r2SCAN predicts that the Fe interstitial in FeSi-type RuSi [P2₁3] (remark: this charge state isn't settled) has a minimum Fe–Si interatomic distance in charge state 0 of 2.06 angstrom.